monoclinic GeSi8C [Cm, monoclinic], Sn replacing Ge (Sn_Ge), 1 in 4; LDA; computed HOMO-LUMO energy gap ΔE_HL: 0.000 eV